r2SCAN+rVV10 run on La1 Se4 Tl2 Y1 (P2/m) finished: conduction-band density-of-states effective mass = 1.2 m_e, effective density of states for electrons at T = 300 K = 3.3e+19 cm⁻³, spacing of the two lowest CBs = 0.09 eV, hole eff. mass = 0.33 m_e, density of states effective mass of holes = 0.34 m_e, effective density of states in the valence band at 300 K = 5e+18 cm⁻³
r2SCAN+rVV10 run on CsUSeS (R3m) finished: occupation n_5p per Cs atom = 5.9, centroid of the occupied Cs 5p PDOS (E_F = 0) = -10.46 eV, occupation n_6d per U atom = 2.1, occupation n_5f per U atom = 3.1, centroid of the occupied U 5f PDOS (E_F = 0) = -0.74 eV, occupation n_4p per Se atom = 4.7
r2SCAN+rVV10 run on Ag2 Cu1 Se4 Te1 (I-4) (remark: metallic, and in good metals electrons carry most of the heat) finished: B/G = 10.7, v_l = 3.16 km/s, transverse wave speed c_T = 0.91 km/s, Debye velocity = 1.04 km/s, Debye temperature θ_D = 105 K, glass limit of κ_lat = 0.32 W m-1 K-1
r2SCAN run on Ca3Ag2Au9 (Immm) finished: electronic density of states at the Fermi level N(E_F) = 0.25 per eV per atom
r2SCAN run on NbPt6Al (P4/mmm) finished: shear modulus = 101 GPa, Young modulus = 269 GPa, Poisson coefficient = 0.33, crystallographic density D_x = 17.6 g/cm³, bulk modulus −V(∂P/∂V) = 256 GPa, universal elastic anisotropy (A_U) = 0.33
r2SCAN run on Li2AgScF6 (R3) finished: convex hull distance ΔE_hull = 38 meV atom⁻¹, cohesion energy = 4.71 eV per atom, crystallographic density D_x = 3.95 g/cm³
r2SCAN+rVV10 run on Na3 Pa1 Sc2 Te6 (C2/m) finished: electronic density of states at the Fermi level N(E_F) = 0.55 per eV per atom
r2SCAN run on Cu2 Y1 Zn2 (I4/mmm) finished: CIELAB lightness L* = 89, colour parameter a* = -4, b* (CIELAB color) = 24, chroma (C*_ab) = 24